When migration of the Br interstitial in wurtzite aluminium nitride (q = +1) is calculated with HSE06 (remark: In r2SCAN another form that isn't compact lies up to 0.2 eV below the one that the barrier counts from; this method missed its lab check), the three-dimensional diffusion barrier is 1.74 eV. When W migration by the vacancy mechanism in TiO2 [P42/mnm] (rutile, on Ti's site, paired with a vacancy of Ti, charge -2) is calculated with HSE06, the E<sub>mig</sub> along [0 0 1] is 2.36 eV and the highest solute-jump saddle-point energy E<sub>sp</sub> is 2.15 eV. We ran r2SCAN on W migration by the interstitial mechanism in Ge [Fd-3m] (diamond-cubic, charge +1, unpaired electrons: 1) (remark: The search reached its limit of time before it had tried every likely hop, so a lower path is likelier than usual; If the spin changes on the way, to 3 unpaired electrons, the barrier in r2SCAN in the smaller cell could be as low as 0.66 eV) and found that its three-dimensional migration energy is 1.04 eV. Measurements on Co (phase not stated) find an activation energy of diffusion of 56.9 kcal/mol (for W, 1373 to 1573 K, chemical diffusion, 0.5 at.% W). When the W–vacancy pair moving on the Co sublattice in hcp cobalt metal [P6<sub>3</sub>/mmc, hexagonal] is calculated with r2SCAN (remark: In r2SCAN this host's supercell distorts by itself, as its close-packed layers shift by about 0.02 Å into pairs, which gains about 0.3 eV), the three-dimensional migration energy is 0.78 eV, the highest solute-jump saddle-point energy E<sub>sp</sub> is 0.50 eV and the activation energy of the diffusion coefficient is 2.66 eV. When N migration by the vacancy mechanism in SiC (4H, on C's site, paired with a vacancy of C, charge +2, unpaired electrons: 1) is calculated with CCSD(T) embedded in RPA+ (remark: The program warned of lost_moment; The region's orbitals weren't clearly set apart from the rest in both structures, so the two regions may not be alike; this method missed its lab check), the ΔE<sub>m</sub> for migration in the (0 0 1) plane is 4.36 eV. We ran HSE06 on migration of the As interstitial in wurtzite beryllium monoxide [P6<sub>3</sub>mc, hexagonal] (q = -1) and found that its three-dimensional migration energy is 1.01 eV. We ran HSE06 on migration of the Ni interstitial in zinc blende ZnS (q = 0) (remark: this method missed its lab check) and found that its three-dimensional diffusion barrier is 0.72 eV. We ran HSE06 on migration of the W interstitial in rutile germanium(IV) oxide [P4<sub>2</sub>/mnm, tetragonal] (q = +3, unpaired electrons: 1) and found that its E<sub>mig</sub> along [0 0 1] is 2.39 eV.